DFT results

Task: estimate the r2SCAN meta-GGA result for MgRhPdZn (space group F-43m).
Answer: imaginary part of the interband dielectric function at 0.5 eV 14, imaginary part of the interband dielectric function at 0.75 eV 17, imaginary part of the interband dielectric function at 1 eV 21, imaginary part of the interband dielectric function at 1.25 eV 24, imaginary part of the interband dielectric function at 1.5 eV 23 and imaginary part of the interband dielectric function at 2 eV 17

Task: estimate the r²SCAN + spin-orbit coupling result for calcium pyroniobate (space group C2/m, No. 12).
Answer: SOC-induced valence-band spin splitting 0.00 meV, valence-band spin-splitting constant 0.00 eV Å, spin-splitting energy ΔE (CB) 0.00 meV and conduction-band spin-splitting coefficient α 0.00 eV Å

Q: What does r2SCAN meta-GGA give for Pd4ZnAl (space group Pnma, No. 62)?
A: The density of states at the Fermi level is 0.35 per eV per atom.

Task: estimate the r2SCAN meta-GGA result for Ac4PdO7 (space group C2/m).
Answer: electron occupation of the 4d subshell per palladium atom 8.5, centre of gravity of the occupied Pd 4d states with respect to the top of the valence band -2.32 eV, electron occupation of the 6d subshell per actinium atom 1.1, centre of gravity of the occupied Ac 6d states with respect to the top of the valence band -2.29 eV, electron occupation of the 5f subshell per actinium atom 0.4 and centre of gravity of the occupied Ac 5f states with respect to the top of the valence band -1.70 eV

Task: estimate the r2SCAN meta-GGA result for YAu7Al5 (space group Imm2).
Answer: imaginary part of the interband dielectric function at 0.5 eV 130, imaginary part of the interband dielectric function at 0.75 eV 70, imaginary part of the interband dielectric function at 1 eV 58, imaginary part of the interband dielectric function at 1.25 eV 46, imaginary part of the interband dielectric function at 1.5 eV 36 and imaginary part of the interband dielectric function at 2 eV 22

Q: What does r²SCAN+rVV10 give for RbAlBr6 (space group P1, No. 1)?
A: The hole effective mass at 17° from the a* axis is 2.5 mₑ, the hole mass m_h at 12 degrees from [1−11] is 7.3 mₑ and the hole mass m_h at 18 degrees from [011] is 9.8 mₑ.

Q: What does r2SCAN meta-GGA give for CrRh4Al3 (space group Pmmm, No. 47)?
A: The Cr 3d contribution to N(E_F) in states per eV per Cr atom is 1.40, the Rh 4d contribution to N(E_F) in states per eV per Rh atom is 0.53 and the Al 3p contribution to N(E_F) in states per eV per Al atom is 0.085.

Q: What does r2SCAN meta-GGA give for Sr2PdSn6 (space group P-3m1)?
A: The d_NN(Pd–Sn) is 2.78 Å and the d_NN(Sr–Sn) is 3.47 Å.